First-principles data

compound, symmetry, case, functional, result
Ca2AgCu2, C2/c, -, HSEsol, calculated band gap 0.00 eV
Al2BAs3, Imm2, -, LAK, calculated band gap 1.34 eV
Ca6Ag5PdAl9, P-1, middle pair, DFT (PBEsol), electronic density of states near the Fermi level (within about 0.4 eV) 0.476 states/eV per atom
Cd2HgTe3, P3m1, -, DFT (r2SCAN), cell parameter a 4.642 Å; c 22.72 Å